DFT results

MnP-type NiSi (space group Pnma), (110) surface, 5.6 Å film / DFT (PBEsol) / DOS near EF (about ±0.2 eV) 0.509 states/eV per atom
MnNiAl (space group P63/mmc), (11-20) slab, 6.2 Å film / DFT-LDA / DOS near EF (about ±0.2 eV) 1.000 states/eV per atom / spin polarisation near the Fermi level -44.06 % / max. atomic spin moment ms 3.388 μB